When Ag2HgSiSe2S2 in No. 5 is calculated with DFT (r2SCAN), the vibrational contribution to the free energy at 50 K is 29 meV/atom, the vibrational contribution to the free energy at 100 K is 22 meV/atom, the vibrational contribution to the free energy at 200 K is -5 meV/atom, the vibrational contribution to the free energy at 298 K is -42 meV/atom, the vibrational contribution to the free energy at 600 K is -199 meV/atom and the vibrational contribution to the free energy at 1000 K is -465 meV/atom.
When EuAl2Cl8 in No. 13 is calculated with r2SCAN+rVV10, the vibrational contribution to the free energy at 50 K is 36 meV/atom, the vibrational contribution to the free energy at 100 K is 31 meV/atom, the vibrational contribution to the free energy at 200 K is 10 meV/atom, the vibrational contribution to the free energy at 298 K is -22 meV/atom, the vibrational contribution to the free energy at 600 K is -159 meV/atom and the vibrational contribution to the free energy at 1000 K is -399 meV/atom.
When Rb3MgH5 in No. 140 is calculated with DFT (r2SCAN), the vibrational contribution to the free energy at 50 K is 81 meV/atom, the vibrational contribution to the free energy at 100 K is 77 meV/atom, the vibrational contribution to the free energy at 200 K is 60 meV/atom, the vibrational contribution to the free energy at 298 K is 36 meV/atom, the vibrational contribution to the free energy at 600 K is -69 meV/atom and the vibrational contribution to the free energy at 1000 K is -262 meV/atom.
When 2H-gallium phosphide is calculated with DFT (r2SCAN), the vibrational contribution to the free energy at 50 K is 46 meV/atom, the vibrational contribution to the free energy at 100 K is 44 meV/atom, the vibrational contribution to the free energy at 200 K is 31 meV/atom, the vibrational contribution to the free energy at 298 K is 9 meV/atom, the vibrational contribution to the free energy at 600 K is -99 meV/atom and the vibrational contribution to the free energy at 1000 K is -300 meV/atom.
We ran DFT (r2SCAN) on Mg2Al17 in R-3m and found that its vibrational contribution to the free energy at 50 K is 38 meV/atom, its vibrational contribution to the free energy at 100 K is 35 meV/atom, its vibrational contribution to the free energy at 200 K is 19 meV/atom, its vibrational contribution to the free energy at 298 K is -6 meV/atom, its vibrational contribution to the free energy at 600 K is -127 meV/atom and its vibrational contribution to the free energy at 1000 K is -345 meV/atom.
When double perovskite Sr2NdSbO6 is calculated with DFT (r2SCAN), the vibrational contribution to the free energy at 50 K is 56 meV/atom, the vibrational contribution to the free energy at 100 K is 53 meV/atom, the vibrational contribution to the free energy at 200 K is 41 meV/atom, the vibrational contribution to the free energy at 298 K is 21 meV/atom, the vibrational contribution to the free energy at 600 K is -80 meV/atom and the vibrational contribution to the free energy at 1000 K is -270 meV/atom.
When LiC5H3O4N2·H2O in No. 1 is calculated with r2SCAN+rVV10, the vibrational contribution to the free energy at 50 K is 182 meV/atom, the vibrational contribution to the free energy at 100 K is 181 meV/atom, the vibrational contribution to the free energy at 200 K is 175 meV/atom, the vibrational contribution to the free energy at 298 K is 165 meV/atom, the vibrational contribution to the free energy at 600 K is 114 meV/atom and the vibrational contribution to the free energy at 1000 K is 6 meV/atom.
When Co(SO4)F in No. 2 is calculated with r2SCAN+U, the vibrational contribution to the free energy at 50 K is 87 meV/atom, the vibrational contribution to the free energy at 100 K is 85 meV/atom, the vibrational contribution to the free energy at 200 K is 77 meV/atom, the vibrational contribution to the free energy at 298 K is 62 meV/atom, the vibrational contribution to the free energy at 600 K is -15 meV/atom and the vibrational contribution to the free energy at 1000 K is -170 meV/atom.
When rock salt magnesium selenide is calculated with DFT (r2SCAN), the vibrational contribution to the free energy at 50 K is 31 meV/atom, the vibrational contribution to the free energy at 100 K is 27 meV/atom, the vibrational contribution to the free energy at 200 K is 9 meV/atom, the vibrational contribution to the free energy at 298 K is -20 meV/atom, the vibrational contribution to the free energy at 600 K is -152 meV/atom and the vibrational contribution to the free energy at 1000 K is -386 meV/atom.
We ran DFT (r2SCAN) on ZnScRhO4 in Imma and found that its vibrational contribution to the free energy at 50 K is 68 meV/atom, its vibrational contribution to the free energy at 100 K is 67 meV/atom, its vibrational contribution to the free energy at 200 K is 60 meV/atom, its vibrational contribution to the free energy at 298 K is 45 meV/atom, its vibrational contribution to the free energy at 600 K is -36 meV/atom and its vibrational contribution to the free energy at 1000 K is -198 meV/atom.
We ran r2SCAN+U on cubic nickel oxide and found that its vibrational contribution to the free energy at 50 K is 60 meV/atom, its vibrational contribution to the free energy at 100 K is 60 meV/atom, its vibrational contribution to the free energy at 200 K is 52 meV/atom, its vibrational contribution to the free energy at 298 K is 37 meV/atom, its vibrational contribution to the free energy at 600 K is -47 meV/atom and its vibrational contribution to the free energy at 1000 K is -215 meV/atom.
When Gd6NiTe2 in No. 189 is calculated with r2SCAN+rVV10, the vibrational contribution to the free energy at 50 K is 16 meV/atom, the vibrational contribution to the free energy at 100 K is 9 meV/atom, the vibrational contribution to the free energy at 200 K is -21 meV/atom, the vibrational contribution to the free energy at 298 K is -64 meV/atom, the vibrational contribution to the free energy at 600 K is -238 meV/atom and the vibrational contribution to the free energy at 1000 K is -529 meV/atom.